Calculated properties

| formula | symmetry | functional | total energy with respect to the R3m configuration with 40% unlike-atom pairs [meV/atom] |
|---|---|---|---|
| sodium bismuth sulfide | Pm, no. 6 | PET-OMAD-S (machine-learned potential) | 42.39 |